Calculated properties

Formula	Case	Functional	Remark	Relative contribution of the named vibration to the band [%]
SiO₂(101) (α-cristobalite, 4.9 single silanols/nm²)	band of the bend of OH bonded to Si (mixed with the Si-O stretch of OH bonded to Si; the lower in wavenumber of 2 such; 4 modes per cell) at the reacting site before the step O-H* + SiMe3Cl → O-SiMe2Cl* + CH4, supercell cross-section 1.6 nm²	r²SCAN+rVV10	-	63
Si(100)-(2×1):H,OH (one of each per dimer, OH at the same end of every dimer in a row)	band of the umbrella of CH3 bonded to C (mixed with the wag of CH2 bonded to C and N; 3 modes per cell) at the reacting site after the step O-H* + Hf(NEtMe)4 → O-Hf(NEtMe)3* + HNEtMe, supercell cross-section 1.2 nm²	r²SCAN+rVV10	the product may have lower forms	65